r2SCAN+rVV10 shifted to the HSE06 gap predicts that tetragonal Tl2SbOF5 [I4mm, No. 107] has a long-wavelength index of refraction of 1.77, an electronic part of the relative permittivity (ε_el) of 3.14, a refractive index at 589 nm of 1.81, a birefringence in the long-wavelength limit of 0.027, a refractive-index anisotropy at 589 nm of 0.037 and a ν_d of 28.

r2SCAN shifted to the HSE06 gap predicts that DyAlO3 [Pnma] has a long-wavelength index of refraction of 1.90, an electronic part of the relative permittivity (ε_el) of 3.63, a refractive index at 589 nm of 1.93, a birefringence in the long-wavelength limit of 0.029, a refractive-index anisotropy at 589 nm of 0.031 and a ν_d of 64.

r2SCAN+rVV10 shifted to the HSE06 gap gives monoclinic CaGe3S4 [Pm, No. 6] a long-wavelength index of refraction of 3.37, an electronic part of the relative permittivity (ε_el) of 11.3, a refractive index at 589 nm of 3.98, a birefringence in the long-wavelength limit of 0.347, a refractive-index anisotropy at 589 nm of 1.034 and a direct absorption onset at α = 1 μm⁻¹ of 1.13 eV.

r2SCAN shifted to the HSE06 gap gives CeHS [P63/mmc] a long-wavelength index of refraction of 2.49, an electronic part of the relative permittivity (ε_el) of 6.22, a refractive index at 589 nm of 2.78, a birefringence in the long-wavelength limit of 0.089, a refractive-index anisotropy at 589 nm of 0.285 and a direct absorption onset at α = 1 μm⁻¹ of 2.07 eV.

r2SCAN shifted to the HSE06 gap gives monoclinic K3NaW2O8 (potassium sodium tungsten oxide) [C2/c, No. 15] a long-wavelength index of refraction of 1.73, an electronic part of the relative permittivity (ε_el) of 2.99, a refractive index at 589 nm of 1.75, a birefringence in the long-wavelength limit of 0.023, a refractive-index anisotropy at 589 nm of 0.024 and a ν_d of 41.

r2SCAN shifted to the HSE06 gap predicts that ZnS [P3m1] has a long-wavelength index of refraction of 2.28, an electronic part of the relative permittivity (ε_el) of 5.21, a refractive index at 589 nm of 2.37, a birefringence in the long-wavelength limit of 0.005, a refractive-index anisotropy at 589 nm of 0.005 and a ν_d of 20. Experimentally, ZnS (phase not stated) has a refractive index of 2.356 (298 K) and an electronic permittivity of 5.07 (square of refractive index, labelled sodium D line). Experimentally, ZnS (wurtzite, P63mc) has a size of the birefringence of 0.004 (single crystal, at 1400 nm).

r2SCAN+rVV10 shifted to the HSE06 gap gives orthorhombic SnBrCl [Pnma, No. 62] a long-wavelength index of refraction of 2.31, an electronic part of the relative permittivity (ε_el) of 5.33, a refractive index at 589 nm of 2.44, a birefringence in the long-wavelength limit of 0.147, a refractive-index anisotropy at 589 nm of 0.176 and a ν_d of 13.

r2SCAN shifted to the HSE06 gap predicts that Li2BiPuO6 [R-3] has a long-wavelength index of refraction of 2.58, an electronic part of the relative permittivity (ε_el) of 6.64, a refractive index at 589 nm of 3.36, a birefringence in the long-wavelength limit of 0.096, a refractive-index anisotropy at 589 nm of 0.630 and a direct absorption onset at α = 1 μm⁻¹ of 2.11 eV.